Task: estimate the DFT (PBEsol) result for As2 Ba2 Hg1 in Cmc2$_1$.
Answer: formation energy from the elements -0.93 eV atom⁻¹

Task: estimate the r2SCAN meta-GGA result for Al2 Ru1 in P4/mmm.
Answer: density of states within about 0.4 eV of the Fermi energy 0.369 states/eV per atom

Task: estimate the r2SCAN+D3(BJ) result for Hf2 S5 Sn1 Te1 in P3m1.
Answer: formation energy from the elements -1.29 eV atom⁻¹

Task: estimate the r2SCAN meta-GGA result for Bi1 La2 Te2 Y1 in Imm2 (+1.2% uniaxial strain along [001]).
Answer: density of states within about 0.2 eV of the Fermi energy 0.548 states/eV per atom, strain energy E$_s$ 0.842 meV/atom and uniaxial stress (+ tensile, − compressive) 0.653 GPa

Q: What does DFT (PBEsol) give for Cd1 Mg1 Si2 Sr1 in P4$_2$/mmc?
A: The cell volume per atom is 21.9 Å3/atom.

Q: What does PBEsol+SOC give for In1 Pu2 Rh2 in P4/mbm?
A: The density of states within about 0.2 eV of the Fermi energy is 2.364 states/eV per atom, the maximum local spin moment is 4.411 Bohr magnetons and the maximum on-site orbital magnetic moment (absolute value) is 2.519 Bohr magnetons.

Q: What does r2SCAN meta-GGA give for Ba2 Bi1 Cu4 Sn3 in P$\bar{4}$m2 (+2% biaxial strain in the (100) plane, other dimensions held)?
A: The mean nearest-neighbour distance is 2.890 Å, the shortest Ba–X distance (X in the first shell) is 3.530 Å and the d$_{max}$ from Ba to its first coordination shell is 3.938 Å.

Task: estimate the DFT (PBEsol) result for B2 Fe1 W2 in P4/mbm.
Answer: formation energy from the elements -0.44 eV atom⁻¹

Task: estimate the HSE06 hybrid DFT result for Na3CrH6 in C2/m (-1% biaxial strain in the (001) plane).
Answer: cell volume per atom 11.2 Å3/atom

Task: estimate the HISS result for Fe1 V6 W1 in Amm2 (+1% biaxial strain in the (001) plane, other dimensions held).
Answer: computed VBM–CBM gap 0.00 eV

Task: estimate the r2SCAN+rVV10 result for Ge1 S1 Sn1 Te1 in Pm (+1.5% uniaxial strain along [010]) (remark: doubtful).
Answer: electron effective mass m* 0.24 m_0

Q: What does r2SCAN+rVV10 give for Al4 Co1 Hf2 in Cm?
A: The computed VBM–CBM gap is 0.00 eV.